First-principles data

Q: What does harmonic transition-state theory on r2SCAN+rVV10//rev-vdW-DF2 give for the reaction Ir(C2H4)2(acac)* → Ir(CH3C(O)CC(CH3)O)(C2H4)2* + H* on Ir(211) precovered with 7.7 O per nm² (1.82 nm² cell, acac: acetylacetonate) (remark: the same calculation in rev-vdW-DF2 missed its lab check on clean surfaces' barriers; may be too fast, as any rise to the separated fragments isn't counted)?
A: The log10 of the forward rate constant in s⁻¹ (200 °C) is -2.5, the log10 of the forward rate constant in s⁻¹ (300 °C) is 0.0, the log10 of the forward rate constant in s⁻¹ (400 °C) is 1.8 and the log10 of the reaction probability per collision from the gas (300 °C, if the layer doesn't block it) is 0.0.

Q: What does harmonic transition-state theory on RPBE//rev-vdW-DF2 give for the reaction MoO2Br2* → MoO2Br* + Br* on Mo(321) precovered with 16.2 B per nm² (1.11 nm² cell) (remark: it may split as it lands; the search may have missed a lower arrangement of the layer; may be too fast, as any rise to the separated fragments isn't counted)?
A: The log10 of the forward rate constant in s⁻¹ (200 °C) is 4.8, the log10 of the forward rate constant in s⁻¹ (300 °C) is 6.2 and the log10 of the forward rate constant in s⁻¹ (400 °C) is 7.1.